Calculated properties

SrCuInSe3(010) surface [P2_1/m], 8.1 Å thin film by hybrid DFT (HSE06) → surface formation energy 0.35 J/m^2
Sc4C2SbTe [P-6m2], (11-20) surface, 3.4 Å film by DFT-PBEsol (remark: doubtful) → N(E) within ~0.2 eV of E_F 0.091 states/eV per atom
TaMn4Ru [F-43m], neutral missing Ru atom, 24-atom supercell by DFT (r2SCAN) → mean outward displacement of first-shell atoms from the defect site -0.024 angstrom, maximum atomic displacement in the host lattice 0.033 angstrom
YC3O6H3 [R3m], Br-on-O substitution (2-fold site), 1 of 12 replaced by LAK → net magnetic moment of the simulation cell (spin only) 1 μ_B, maximum local spin moment 0.389 μ_B